the fourth transition state (TS4) of OH⁻ attack on the Si-N bond of the silicon nitride model cluster Si(NH2)2(OH)-NHSiH3 in water (4 further explicit waters, etchant at 1 mol/L, associative path; at this point: H transfer) was studied in ωB97M-V/SMD//B3LYP-D4, where its Si-N Wiberg bond order (bond to the leaving group) equals 0.38, its intrinsic atomic orbital charge on the central Si equals 1.76 e and its intrinsic atomic orbital charge on the leaving N equals -0.95 e.
A Nb-for-Si substitution (Nb(Si)) in 4H-SiC (4H polytype, charge -1, spin 1, on the quasi-cubic site of Si, about C3v symmetry, nucleus: Si with 4 C at 1.84 to 1.92 Å, 2.9 Å from the atom with the most spin, mean of 3 alike) was studied in HSE06 (remark: the isotropic part lacks core polarization), where its principal ²⁹Si hyperfine value (smallest in size) equals -25.4 MHz, its principal ²⁹Si hyperfine value (middle in size) equals -25.5 MHz and its principal ²⁹Si hyperfine value (largest in size) equals -27.0 MHz.
Within LAK on r²SCAN geometries, a Ga atom (neighbours O at 1.81, 1.85, 1.85 and 1.94 Å; nearest metal In at 3.05 Å; 2.7 Å from the defect) at interstitial H (charge +1; as a hydroxyl; nearest metals Ga at 2.5 Å, In at 2.6 Å, Ga at 2.7 Å, In at 2.9 Å and Ga at 2.9 Å) in amorphous In-Ga-Zn oxide (In:Ga:Zn = 2:3:1) (remark: such values missed their lab check; a learned potential made the glass) is found to have a quadrupole coupling C_Q of ⁷¹Ga of 19.0 MHz and a field-gradient asymmetry η of 0.48.
Within r²SCAN-D4//ωB97X-D3(BJ), the gas-phase dissociative ionization e⁻ + Ta(CH2SiMe3)Cl4 → TaCl4⁺ + CH2SiMe3 + 2 e⁻ (remark: not checked against measurements) is found to have a thermochemical threshold energy at 0 K of 9.52 eV.
amorphous BN (sp²-bonded) containing one interstitial Rh atom (defect charge +2, EF at mid-gap, mean over cells (lowest-energy site in each)) was studied in DD-PBE0 on r²SCAN geometries (remark: not checked against measurements; the glass is a bond-switching model; the glass settled further in some cells), where its solution energy (against a free Rh atom) equals -1.85 eV.
The Al-Sr pair (Al(La)–Sr(La)) in hexagonal La2O3 in P-3m1, #164 (charge 0, spin 1/2, about C1 symmetry, nucleus: La with 7 O at 2.36 to 2.78 Å, 2.71 Å from the atom with the most spin) was studied in PBEsol on HSE06 geometries (remark: a lower, rearranged state exists; the isotropic part lacks core polarization), where its isotropic ¹³⁹La hyperfine coupling a equals -10.5 MHz and its axial ¹³⁹La hyperfine coupling b (A∥ = a + 2b) equals -1.19 MHz.
monoclinic (P21/c) HfO2 with Ca on 3.12% of the cation sites and Nb on 6.25% of the cation sites (stress-free, one quasi-random Hf29Nb2CaO64 cell) was studied in HSE06 on r²SCAN+rVV10 geometries (remark: not checked against measurements), where its energy relative to the polar Pca21 phase equals -65.2 meV per formula unit.
solid Ho(bipy)(hfac)3 (ordered model of a disordered molecular solid, P21/c symmetry, primitive-cell Z = 8) was studied in rev-vdW-DF2 (remark: this method missed its lab check on differences between like compounds; this functional's sublimation energies depend on the pseudopotentials), where its static sublimation energy (no vibrations) equals 163.7 kJ/mol, its sublimation enthalpy at 298 K (estimated as the static energy minus 2RT) equals 158.7 kJ/mol, its energy to separate the crystal into unrelaxed molecules equals 178.9 kJ/mol and its energy change of a free molecule on relaxing from its shape in the crystal equals -15.3 kJ/mol.
Within LAK on r²SCAN geometries, a Zn atom (bonded to 4 O; to 3 O without the defect; 3.96 Å from the defect) at an O vacancy (charge 0; the missing O was bonded to 1 In and 3 Zn; nearest metals Zn at 1.7 Å, In at 2.4 Å, Zn at 2.4 Å, Zn at 2.7 Å and Zn at 3.0 Å) in amorphous In-Zn oxide (In:Zn = 1:2) (remark: such values missed their lab check; a learned potential made the glass) is found to have a quadrupole coupling C_Q of ⁶⁷Zn of 19.5 MHz.
The reaction Zn(N2H4)* + 2 F* → Zn vacancy + ZnF2(N2H4)(g) at a top Zn atom (originally bonded to 5 F) on ZnF2 surface with (110) orientation (periodic surface cell, 1.65 nm² in area) was studied in r²SCAN+rVV10 (remark: not checked against measurements), where its desorption energy of the etch product equals 5.28 eV.
Within transition-state theory on rev-vdW-DF2//r²SCAN+rVV10, the reaction N-InMe2* + N2H4 → N-InMe(NHNH2)* + CH4 (co-reactant's ligand exchange; following N-H* + InMe3 → N-InMe2* + CH4; the grafted In is bonded to one N and two NH2 of the surface) on NH2/NH-terminated β-Si3N4(0001) (6.0 and 6.0 nm⁻², respectively) (simulation box cross-sectional area: 1.50 nm2) (remark: r2SCAN+rVV10 missed its lab check on barriers; other bonds change too) is found to have a log10 of the rate constant of crossing the barrier in s⁻¹ (from the adsorbed state, 100 °C) of -6.8, a log10 of the rate constant of crossing the barrier in s⁻¹ (from the adsorbed state, 200 °C) of -2.9, a log10 of the rate constant of crossing the barrier in s⁻¹ (from the adsorbed state, 300 °C) of -0.3 and a log10 of the rate constant of crossing the barrier in s⁻¹ (from the adsorbed state, 400 °C) of 1.5.
Within binary-encounter-Bethe (BEB) theory on G0W0 levels//ωB97X-D3(BJ), gaseous Ir(C5Me5)(C2H4)2 (name: bis(ethylene)(pentamethylcyclopentadienyl)iridium) (remark: not checked against measurements) is found to have a total electron-impact ionization cross section at 8 eV of 0.427 Å², a total electron-impact ionization cross section at 10 eV of 2.26 Å², a total electron-impact ionization cross section at 12 eV of 4.80 Å², a total electron-impact ionization cross section at 15 eV of 10.0 Å², a total electron-impact ionization cross section at 20 eV of 20.6 Å² and a total electron-impact ionization cross section at 30 eV of 35.1 Å².